2L-NbF4 was studied in r2SCAN+rVV10, where its shear stiffness equals 34.1 GPa/nm. Within r2SCAN+rVV10, 2L-TaFe2Te2 (remark: this method missed its lab check) is found to have a shear stiffness of 14.1 GPa/nm.